Simulation summary

Y2LiC in P-3m1
functional: r2SCAN meta-GGA
net magnetic moment: 0.10 μB/atom